{"formula": "Ta2Cr", "sg": "I4/mmm", "xc": "DFT (PBEsol)", "elastic-constant Debye temperature TD [K]": 239.5}
{"formula": "BeZnCuGaSe4", "sg": "I-4", "xc": "r2SCAN meta-GGA", "G_VRH [GPa]": 36.30, "VRH-averaged elastic modulus E [GPa]": 93.24, "max. Γ phonon freq. (computed cell) [cm⁻¹]": 468.3, "Poisson's ratio (Hill)": 0.284, "vL (polycrystal) [km s⁻¹]": 4.802, "vt (polycrystal) [km s⁻¹]": 2.637}
{"formula": "Tl2InBiBr6", "sg": "R3", "xc": "HSE06 hybrid DFT", "calculated largest energy gap near the Fermi level [eV]": 1.863, "calculated E_LUMO − E_HOMO [eV]": 1.863}
{"formula": "LaAgPb", "case": "slab model of the (11-20) surface, ≈7 Å thick, Ag → Mg substitution at the outermost Ag sites", "xc": "DFT (PBEsol)", "electronic density of states near the Fermi level (within about 0.2 eV) [states/eV per atom]": 0.657}
{"formula": "BiInSb2Se6", "sg": "Cm", "xc": "HSEsol", "electron effective mass [m_0]": 0.22}
{"formula": "Th3P4-type Pa3As4", "case": "As_{i}⁰ center, 28-atom simulation cell", "xc": "r2SCAN+rVV10", "electronic density of states near the Fermi level (within about 0.4 eV) [states/eV per atom]": 1.359}
{"formula": "ilmenite-type zinc metagermanate(10-11)", "sg": "R-3", "case": "8.2 Å thin film", "xc": "HSE06 hybrid DFT", "conduction band minimum below the vacuum level [eV]": 4.67}
{"formula": "MAX-phase Ti2GaN", "case": "Al_{Ga} center, substitution level 1/8", "xc": "HSE06 hybrid DFT", "electronic density of states near the Fermi level (within about 0.4 eV) [states/eV per atom]": 0.311}
{"formula": "MgSnSi2O6", "sg": "R3", "xc": "SevenNet-l3i5+D3(BJ) (machine-learned potential)", "mean atomic volume [A^3/atom]": 12.5}
{"formula": "CaLa5Au6", "sg": "C2/m", "case": "V_{Au}⁰ center (next to 6 Au, 2 Ca and 6 La), 24-atom simulation cell", "xc": "r2SCAN meta-GGA", "average outward displacement of the defect's nearest neighbors [Å]": -0.027, "greatest distance moved by any host atom [Å]": 0.129}
{"formula": "Ca5ZnIn4(110)", "sg": "P4/mmm", "case": "5.3 Å thin film", "xc": "HSE06 hybrid DFT", "calculated E_gap [eV]": 0.00}
{"formula": "Rb2TcCl6 (rubidium hexachlorotechnetate)", "sg": "Fm-3m", "case": "V_{Cl}⁰ center, relative to the pure elements, supercell of 36 atoms", "xc": "DFT (PBEsol)", "E_f [eV]": 1.98}